Simulation summary

According to r2SCAN+rVV10 on rescaled PBEsol geometries, the step along the [1-210] direction, of the type produced by an offcut toward (10-10), on the (10-11)-oriented surface of Co (P6$_3$/mmc) ((20-21) vicinal slab, no reconstruction, step height 1 layer, terrace width 8.0 Å, short first interlayer spacing on the terrace, second-lowest-energy step-edge termination (PBEsol), minimum coordination number 6 at Co) (remark: this method missed its lab check; a single point with large forces left, so relaxing it would change the energy; depends on the convention for the terraces' area, here their perpendicular projection) has a formation energy per step-edge period of 404 meV and a step energy per unit length of 163.9 meV/Å. According to LDA on rescaled PBEsol geometries, the close-packed step with a square microfacet (A-step) on the Ti termination of the (111) surface of TiN (Fm-3m) (unreconstructed single-layer step, vicinal (113) surface, terrace width 4.3 Å, most stable edge termination in PBEsol at mid-range chemical potentials, lowest-coordinated atom 3-fold N, excess of 1.3 N atoms per period relative to bulk plus terraces) (remark: the same calculation in r2SCAN+rVV10 missed its lab check; the unreconstructed terrace may be unstable against steps) has a step-edge formation energy per repeat (Δμ at the centre of the window between the elemental limits) of -707 meV, a step energy per unit length at chemical potentials midway between the pure-element limits of -239.1 meV/Å, a ledge energy per edge period in equilibrium with a pure titanium reservoir of 2197 meV and a ledge energy per edge period in equilibrium with a pure nitrogen reservoir of -3611 meV.